Calculated properties

| Compound | Symmetry | Case | Theory | Q_Bader(Re), lowest-energy state [e] | μ(Re) in the lowest-energy state [μB] | Defect-induced volume change upon relaxation, lowest-energy state [Å^3] | d_min(Re-Mo) in the lowest-energy configuration [Å] | d_min(Re-Si) in the lowest-energy configuration [Å] |
|---|---|---|---|---|---|---|---|---|
| trimolybdenum silicide (Mo3Si) | Pm-3n | vacancy-assisted rhenium migration, Mo-site substitutional–vacancy pair, vacancy also on the Mo site | DFT-r2SCAN | -0.54 | 0 | -6.9 | 2.45 | 2.68 |